## rhombohedral Zn2HgMgS4(11-20) surface (R3m, #160), 3.9 Å film
HSE06 results
surface energy: 0.30 J/m2

## orthorhombic Sc4CP2(010) surface (Pbam, #55), 5.2 Å film
r2SCAN results
surface energy: 1.74 J/m2

## KLiO (Cmce), (001) surface, 9.6 Å film
WC results
remark: doubtful: it includes the strain energy of another functional's geometry
surface energy: 0.93 J/m2

## monoclinic Ga6PAs5(100) surface (C2, #5), 17.9 Å film
r2SCAN+SOC results
remark: doubtful: it includes the strain energy of another functional's geometry
surface energy: 0.72 J/m2

## tetragonal RuCr2V3(101) surface (P4/mmm, #123), 5.5 Å film
PET-OMat-S (machine-learned potential) results
surface energy: 3.05 J/m2

## orthorhombic cesium peroxide(110) surface (Cmce, #64), 15.9 Å film
r2SCAN+D4 results
surface energy: 0.28 J/m2

## orthorhombic AlInSr3Si2(010) surface (Imm2, #44), 11.9 Å film
r2SCAN results
surface energy: 0.88 J/m2

## Hf3Zr6N (Cmc21), (110) surface, 8.3 Å film
HSE03 results
remark: doubtful: it includes the strain energy of another functional's geometry
surface energy: 1.88 J/m2

## monoclinic Cu2Co(001) surface (P2/m, #10), 12.3 Å film
MEAM (force field) results
surface energy: 1.41 J/m2

## tetragonal InPtY2(110) surface (P4/mmm, #123), 12.5 Å film
PBEsol results
surface energy: 1.05 J/m2

## Pt2AuSn6 (P-31m), (10-10) surface, 5.8 Å film
PBEsol results
surface energy: 0.93 J/m2

## Heusler NbCo2Al (Fm-3m), (110) surface, 8.3 Å film
PET-OMat-S (machine-learned potential) results
surface energy: 2.03 J/m2